DFT results

Calculations on the etch step (*Ge)SiCl3 + *Ge-Cl → *Ge + *Ge + SiCl4(g) (SiCl4 leaving, with a neighbour's Cl; once the site has reacted with 2 Cl2) on Si0.5Ge0.5(100)-(2×1):Cl (one Cl per dimer atom) (at the Si that starts bonded to Cl at 2.07, Cl at 2.07, Cl at 2.08, Cl at 2.68 and Ge at 2.55 Å, whose 2.55 Å bond breaks, 1.22 nm² cell) with r2SCAN+rVV10 (remark: includes the strain of a crowded layer; one random arrangement of the alloy) yield a Si-Cl distance at the transition state (a bond that the reaction forms) of 2.27 Å, a Ge-Cl distance at the transition state (a bond that the reaction breaks) of 2.48 Å and a Si-Ge distance at the transition state (a bond that the reaction breaks) of 3.19 Å.